Computed values

| crystal | space group | system | experimental value | functional | remark | result |
|---|---|---|---|---|---|---|
| Pb2SnSe2Te | I4mm, No. 107 | -1.5% uniaxial strain parallel to [100] | - | GGA-PBEsol | - | unit cell dimension c 18.54 Å; crystallographic density Dx 7.710 g/cm^3; mean nearest-neighbor separation 2.998 Å; d_min(Se–first shell) 2.951 Å; distance from selenium to the furthest atom in its first coordination sphere 3.183 Å; mean transverse strain ε_trans 0.496 % |
| PbSrF4 | R-3m, No. 166 | - | - | PET-MAD-S 1.6 (machine-learned potential) | - | compression modulus 74 GPa |
| W2Mo2Ge3Si5 | Pm | - | - | PET-MAD-S 1.6 (machine-learned potential) | - | Hill shear modulus 159.2 GPa; polycrystalline Young's modulus (Hill) 371.4 GPa; isotropic Poisson ratio (VRH) 0.166; polycrystalline longitudinal sound velocity 6.608 km s⁻¹; vt (polycrystal) 4.181 km s⁻¹; ΘD (elastic) 568.9 K |
| CeB6 | Pm-3m, No. 221 | - | bulk modulus 166 GPa (CaB6 type) | GGA-PBE | - | compression modulus 171 GPa |
| rock-salt PbTe | Fm-3m | +2.4% uniaxial strain along [001] | - | GGA-PBEsol | - | strain energy Es 6.813 meV per atom; uniaxial stress (tension positive) 2.620 GPa |
| BaSrTi2O6 | P4/mmm, No. 123 | - | - | PBEsol+U | doubtful | hole effective mass (harmonic mean over directions) 1.097 m₀ |
| Pb2GeSi5 | Cm, No. 8 | -2% uniaxial strain parallel to [010] | - | r2SCAN meta-GGA | - | lattice parameter a 8.183 Å; cell parameter along the b axis 8.105 Å; unit cell dimension c 5.879 Å; crystallographic density Dx 5.345 g/cm^3; mean nearest-neighbor separation 2.456 Å; d_min(Si–first shell) 2.396 Å |
| LiBiO2 | P4mm, No. 99 | - | - | r2SCAN+D4 | - | me* 0.92 m₀ |
| Y4Sc3InN8 | P2/m, No. 10 | - | - | PET-OMat-S (machine-learned potential) | - | volume per atom 13.3 Å³/atom |
| ReSeTe | P-3m1 | - | - | rVV10 | - | crystallographic density Dx 8.986 g/cm^3; mean nearest-neighbor separation 2.622 Å; lattice parameter a 3.568 Å; unit cell dimension c 13.17 Å; average Re-site bond length (6 nearest neighbors) 2.652 Å |
| LiAlH4 | I4_1/a, No. 88 | +2% uniaxial strain parallel to [001] | - | HSE06@PBE | - | calculated lowest direct bandgap 4.879 eV |
| CaMgTe4 | P2_1/c, No. 14 | - | - | GGA-PBE | - | lowest ω_opt(Γ) (< 0 if imaginary) 34.93 cm^-1 |
| 1T-TiSe2 | - | (0001) plane strained biaxially by +1.5% | - | PBE+D3(BJ) | without LO-TO splitting | highest Γ-point phonon frequency 302 cm^-1 |
| CsOs2O6 | Fd-3m | +3% biaxial strain in the (001) plane, other dimensions held | - | r2SCAN meta-GGA | - | mean nearest-neighbor separation 2.080 Å; d_min(Os–first shell) 1.935 Å; distance from osmium to the furthest atom in its first coordination sphere 1.959 Å |
| IrCu3Al8 | C222, No. 21 | - | - | MS2 | - | density of electronic states g(E) within roughly 0.4 eV on either side of the Fermi level 0.363 states/eV per atom |
| K2MgC2O6 | R-3m, No. 166 | - | - | MACE-MPA-0 (machine-learned potential) | - | volume per atom 12.9 Å³/atom |